When SrInN (P4/nmm) is calculated with r2SCAN+D3(BJ)-ATM, the average volume per atom is 20.6 Å^3/atom.

We ran PBEsol on ordered Rb0.5Na0.5CdBi (P4mm) and found that its average volume per atom is 33.1 Å^3/atom.

We ran PET-OMAD-S (machine-learned potential) on Ru3Pd3Al5Ga (Cmm2) and found that its average volume per atom is 13.5 Å^3/atom.

When CsIBr2 (R-3m) is calculated with SevenNet-l3i5 (machine-learned potential), the average volume per atom is 43.3 Å^3/atom.